First-principles data

With GGA-PBEsol, we obtain for ordered AlP0.5As0.5 (space group P-4m2) a lowest zone-centre optic mode frequency (negative when imaginary) of 113.8 1/cm.